Within Meep, on r2SCAN with the gap of HSE06, gamma-Sn₃N₄ is found to have a wire-grid polarizer extinction ratio at 193 nm of 45.7 dB and a wire-grid polarizer transmittance at 193 nm of 16 %.
Ca1 Cd1 S1 Se1 in R3m was studied in MPB, on r2SCAN with the gap of HSE06, where its shortest wavelength with anomalous dispersion in a waveguide equals 679 nm.
a (210)-oriented Ho1 Pd1 Sc1 surface in Pnma was studied in DFT-r2SCAN, where its work function φ equals 3.49 eV.
Within r2SCAN+U, O3 Ti1 Zr2 in P-6 is found to have a formation enthalpy of -2.83 eV per atom.
Within r2SCAN+rVV10, As1 Hg1 K1 Ra1 in F-43m is found to have a bulk modulus K of 29 GPa.
Li1 Ni1 Pt1 Sb1 in P4/nmm was studied in DFT-PBEsol, where its total magnetic moment per atom equals 0.00 μB/atom.
WSeS in P-3m1 (temperature: 300, mass of: S, mass: 79.0) was studied in Boltzmann equation in r2SCAN+rVV10, with S's mass set to 79, where its relative coherence contribution to the lattice thermal conductivity at room temperature (BTE, r2SCAN, one element's mass changed) equals 0.00 %, its relative weight of four-phonon processes in the scattering of heat-conducting phonons at room temperature after changing the mass of one atomic species (r2SCAN Boltzmann transport) equals 2.0 %, its κ-weighted median phonon MFP at room temperature with mass substitution on one element (Boltzmann transport, r2SCAN meta-GGA) equals 133.2 nm, its κph,a (300 K, r2SCAN BTE, modified mass for one atomic species) equals 60.86 W/mK, its phonon thermal conductivity along the b axis at room temperature from r²SCAN Boltzmann transport calculations with the mass of one atomic species modified equals 60.86 W/mK and its c-axis lattice thermal conductivity at room temperature from the Boltzmann transport equation in r2SCAN with the atomic mass of one element altered equals 1.45 W/mK.
Fe11 Sb10 Ta9 in P-4m2 was studied in DFT-r2SCAN, where its modulus of elasticity in shear equals 92 GPa and its Young's modulus of elasticity equals 235 GPa.